formula	space group	functional	remark	result
Ni₄W	I4/m, no. 87	DFT (PBEsol)	not checked against measurements	electron-phonon interaction constant lambda 0.214; λtr along the a axis 0.256; λtr along the c axis 0.264; logarithmic average phonon frequency ω_log 21.9 meV
MoPt2-type Pt₂W	-	RPBE	not checked against measurements	electron-phonon interaction constant lambda 0.494; λtr along the a axis 0.668; λtr along the b axis 0.485; λtr along the c axis 0.527; logarithmic average phonon frequency ω_log 13.8 meV